Computed values

Formula  Symmetry  Case  Theory  Remark  Result
Pb2ZrS5Se  P3m1, No. 156  -  rVV10  -  lowest optical phonon at the zone centre (negative if imaginary) 16.06 cm⁻¹
FePdOTe  P4/nmm, No. 129  under uniaxial strain of -1.5% in the [110] direction  r2SCAN  doubtful: it relaxed to a cell whose proportions differ from the given one's by over 8%  density of states within about 0.2 eV of the Fermi level 0.435 states/eV per atom; spin polarisation near the Fermi level -30.94 %; largest spin moment on one atom 3.722 μB; energy relative to the unstrained cell 2.782 meV/atom; uniaxial stress, positive in tension -3.452 GPa
YCa2S3  P-3m1, No. 164  -  AM05  -  density of states within about 0.2 eV of the Fermi level 0.214 states/eV per atom
ZnMg5S2Te4  P3m1, No. 156  -  PET-OMAD-S (machine-learned potential)  -  shear modulus (Hill average) 14.31 GPa; Young's modulus (Hill average) 38.52 GPa; elastic constant C11 64.95 GPa; elastic constant C12 31.65 GPa; elastic constant C13 27.13 GPa; elastic constant C33 73.60 GPa
RuNi2Co  I4/mmm, No. 139  -  RPA@PBEsol  doubtful: it includes the strain energy of another functional's geometry  energy of mixing from CoNi3 and CoRu3 in the P4/mmm structure 139.5 meV/atom
Rh5Ti3  P4/mmm, No. 123  -  r2SCAN+SOC  -  density of states within about 0.2 eV of the Fermi level 0.810 states/eV per atom
InHg2CsSe4  I222, No. 23  -  PBEsol  doubtful  hole mass (harmonic mean over directions) 1.184 m_e
GaNiW  P-62m, No. 189  -  r2SCAN  -  energy of formation 0.1 eV per atom
ScTi2B6  P6/mmm  -  LDA  doubtful: it includes the strain energy of another functional's geometry  energy of formation -1.1 eV per atom
TiAuAl2  P4/mmm  -  HISS+SOC  -  computed band gap 0.0 eV
Na2TlBiI3Br3  P1  -  PBEsol+D3(BJ)  doubtful: it includes the strain energy of another functional's geometry  energy of formation -1.2 eV per atom
GaZnBa  P63/mmc, No. 194  fixed SrZnGa cell  HSE06  doubtful: it relaxed to a cell whose proportions differ from the given one's by over 8%  lowest optical phonon at the zone centre (negative if imaginary) 63.07 cm⁻¹
Sn3GeSe4  Pm  -  rVV10  -  volume 28 Å³ per atom
AuCs2As  Cmcm, No. 63  +0.75% (001) biaxial strain  AM05  -  energy relative to the unstrained cell 0.355 meV/atom; mean in-plane stress, positive in tension 0.222 GPa
ScIrNiIn  F-43m  -  PBEsol  -  lowest optical phonon at the zone centre (negative if imaginary) 124.7 cm⁻¹
CoFe2Mn  R-3m, No. 166  -  HISS  -  volume 14 Å³ per atom